Calculated properties

scandium orthoarsenate (#82) by r2SCAN meta-GGA (remark: doubtful: it includes the strain energy of another functional's geometry) => E_form -2.29 eV/atom
ReTiS3Se (#156) by PBE+D3(BJ) => E_form -0.76 eV/atom